LiFePO4 (space group Pnma); r2SCAN+U; ΔEf -2.36 eV/atom [expt.: formation enthalpy -1616 kJ/mol (triphylite, 298 K)]
ClF·HF (space group P21); rev-vdW-DF2; magnetic moment 0.00 Bohr magnetons per atom
antimony arsenide (SbAs) (space group C2/m); r2SCAN+rVV10; ΔEf 0.02 eV/atom
In2N4Sr3 (space group C2/c), no spin; DFT (r2SCAN); ΔEf -0.53 eV/atom
ScVCoB6 (space group Pmma); DFT (r2SCAN); ΔEf -0.69 eV/atom
Cd3Mg13Ni3O21Zn2 (space group Cm); r2SCAN+U; spin-spiral energy gain over the lowest collinear state 0.9 meV per magnetic atom; spin-spiral rotation angle per unit length 268 ° per nm; spin-spiral wavelength λ 13 angstrom; canting angle from collinear alignment of the spin spiral's closest spins that rotate relative to each other 87 deg
BiTaO4 (space group Pnna); hybrid DFT (HSE06); magnetic moment 0.00 Bohr magnetons per atom
B2Mo2O9 (space group Pm); DFT (r2SCAN); magnetic moment 0.00 Bohr magnetons per atom